{"compound": "wurtzite AlN", "space_group": "P63mc", "system": "(Ti_{Al}–H_{i}) defect complex, charge +1, spin 1/2, about Cs symmetry, nucleus: Ti with 4 N at 1.94 to 2.14 Å, part of the defect and with the most spin", "method": "PBEsol on HSE06 geometries", "remark": "not checked against measurements; this charge is never the stable one", "nuclear quadrupole coupling constant CQ of ⁴⁷Ti [MHz]": -26.5}
{"compound": "tetragonal SrTiO3", "system": "point defect Co_{Ti}, charge -1, spin 2, about C1 symmetry, nucleus: Ti with 6 O at 1.87 to 2.04 Å, 3.88 Å from the atom with the most spin", "method": "DD-PBE0 on HSE06 geometries", "remark": "not checked against measurements; the ground state is unsure; some of the distortion may be the host's own", "nuclear quadrupole coupling constant CQ of ⁴⁷Ti [MHz]": -13.6}
{"compound": "rutile TiO2", "space_group": "P42/mnm", "system": "Os on Ti's site, charge -1, spin 1/2, about C2h symmetry, nucleus: Ti with 6 O at 1.87 to 2.05 Å, 2.84 Å from the atom with the most spin, mean of 2 alike", "method": "DD-PBE0 on HSE06 geometries", "remark": "not checked against measurements", "nuclear quadrupole coupling constant CQ of ⁴⁷Ti [MHz]": 12.3}
{"compound": "beta-Ga2O3", "system": "point defect Ti_{Ga}, charge 0, spin 1/2, on the Ga site with 6 O at a mean 2.00 Å, about Cs symmetry, nucleus: Ti with 6 O at 1.96 to 2.14 Å, part of the defect and with the most spin", "method": "HSE06 hybrid DFT", "remark": "not checked against measurements", "nuclear quadrupole coupling constant CQ of ⁴⁷Ti [MHz]": 38.9, "EFG asymmetry parameter η": 0.28}
{"compound": "beta-Si3N4", "space_group": "P63/m", "system": "P on Si's site next to Ti on Si's site, charge -2, spin 1/2, about C1 symmetry, nucleus: Ti with 4 N at 1.93 to 1.99 Å, part of the defect and with the most spin", "method": "HSE06 hybrid DFT", "remark": "not checked against measurements", "nuclear quadrupole coupling constant CQ of ⁴⁷Ti [MHz]": -60.5, "EFG asymmetry parameter η": 0.46}
{"compound": "rock-salt MgO", "system": "(Ti_{Mg}–V_{O}) defect complex, charge 0, spin 1, about C4v symmetry, nucleus: Ti with 5 O at 2.14 to 2.27 Å, part of the defect and with the most spin", "method": "PBEsol on HSE06 geometries", "remark": "not checked against measurements", "nuclear quadrupole coupling constant CQ of ⁴⁷Ti [MHz]": -26.1}
{"compound": "HfSiO4", "space_group": "I41/amd", "system": "Ti on Hf's site next to a vacancy of O, charge -1, spin 1/2, about Cs symmetry, nucleus: Ti with 7 O at 2.11 to 2.27 Å, part of the defect and with the most spin", "method": "DD-PBE0 on HSE06 geometries", "remark": "not checked against measurements", "nuclear quadrupole coupling constant CQ of ⁴⁷Ti [MHz]": 61.1}